First-principles data

formula  symmetry  method  remark  energy of mixing from Mn2Fe3Ni3 and Co2Fe3Ni3 in the P4mm structure [meV/atom]
Ni3Fe3CoMn  I4mm, tetragonal  DFT (PBEsol)  doubtful: the cells may be in different spin or electronic states, so their differences needn't come from the stated change  65.73
Ni6Fe6CoMn3  I4mm, tetragonal  hybrid DFT (HSE06)  doubtful: it includes the strain energy of another functional's geometry  -4.726